{"formula": "CH₃NCH₂ adsorbate on the silicon-terminated (110) face of Mo₃Si already covered by 17.7 additional silicon atoms per square nanometer", "case": "periodic surface cell of 1.35 square nanometres", "xc": "rev-vdW-DF2", "remark": "the search may have missed a lower arrangement of the layer", "shortest bond from adsorbate C to surface Si [Å]": 1.94, "shortest bond from adsorbate N to surface Si [Å]": 1.71, "longest C-H bond length within the adsorbate [Å]": 1.11, "C-N bond length within the adsorbate [Å]": 1.46}